Computed values

According to RPBE on r2SCAN geometries, the Ag interstitial (Ag_i) in Ni3Si (space group Pm-3m) (remark: not checked against measurements; it pushes an atom of Ni off its site) has a heat of solution of Ag from bulk silver of 4.58 eV. At the r2SCAN + T-matrix and Boltzmann transport level, vanadium replacing Ga in monoclinic Ga2O3 (octahedral Ga site, charge +2, no free-carrier scattering, 1e20 defects/cm³) (remark: this method missed its lab check on dopants that give free carriers; the defect's scattering is probably a little low; the change in the bonds probably reaches beyond the atoms calculated) shows an average phonon-defect relaxation rate 1/τ at 1.5 THz, force-constant change only of 4.8 ns⁻¹, an average phonon-defect relaxation rate 1/τ at 2 THz, force-constant change only of 23 ns⁻¹, an average phonon-defect relaxation rate 1/τ at 3 THz, force-constant change only of 110 ns⁻¹, an average phonon-defect relaxation rate 1/τ at 4 THz, force-constant change only of 85 ns⁻¹ and an average phonon-defect relaxation rate 1/τ at 6 THz, force-constant change only of 70 ns⁻¹. According to DD-r2SCAN + one-dimensional multiphonon theory with HSE06 coupling, Sb replacing In (SbIn) in InP (net spin 0 μB at charge +2 and 1 μB at charge +1) (remark: other routes probably dominate; depends on where the coupling is taken; such values missed their lab check badly, and real capture can be far faster) has a direct nonradiative multiphonon hole capture cross section at T = 300 K, initial charge state +1 of 1.8e-21 cm². According to r²SCAN, Li migration by the vacancy mechanism in ScAl (space group Pm-3m) (on Sc's site, paired with a vacancy of Sc) (remark: not checked against measurements; the whole cell distorts, so it may depend on the cell's size; an upper bound; activation energies built on it missed their lab check) has an E_m (3D) of 1.76 eV and an E_saddle,max (solute hops) − E_min (solute–vacancy pair) of 1.20 eV. According to RPBE//rev-vdW-DF2, the SiH3CH3* → SiH2CH3* + H* step on Si-terminated Mo3Si(110) at a CH3 precoverage of 7.4 nm⁻² (1.35 nm² cell) (remark: the layer has a lower arrangement that the search missed; the layer rearranges into a higher form than its reference, and a lower one may exist; any barrier to entering the layer is left out) has an apparent activation energy relative to the gas-phase reactant of 1.32 eV. At the HSE06 on r2SCAN+rVV10 geometries level, polar orthorhombic (Pca21) HfO2 with Sc on 6.25% of the cation sites and compensating vacancies on 1.56% of the O sites ((001) film at +3% biaxial strain, one quasi-random Hf30Sc2O63 cell, uniform polarization reversal with oxygen crossing the cation planes, through Pbcm) (remark: not checked against measurements) shows a transition-state energy for polarization switching, relative to the initial polar state of 208.2 meV per formula unit. According to HSE06 on r2SCAN geometries, an O atom (bonded to 3 In and 1 Zn; 3.22 Å from the defect) at an O vacancy holding one H (charge -1; as H on metal; the missing O was bonded to 4 In; nearest metals In at 2.0 Å, In at 2.2 Å, In at 2.3 Å, In at 2.4 Å and Zn at 3.3 Å) in amorphous In-Zn oxide (In:Zn = 5:1) (remark: such values missed their lab check; a learned potential made the glass; it may ionize in a larger cell; metals trap two of the electrons, and in HSE06 such forms are almost never as stable as charge +1) has a ¹⁷O C_Q of 3.23 MHz. According to HSE06, an O vacancy with added N near the interface of amorphous SiO2 on amorphous InGaZnO4 (6.4 Å into the amorphous InGaZnO4 from interface 1) (remark: one site in one model; the defect moves or rebonds away from this site; includes a wider rearrangement of the stack; an unsure charge correction; this method missed its lab check) has a trap energy E_T − E_V for the +5/+4 transition, with respect to the a-InGaZnO4 valence band of 1.61 eV.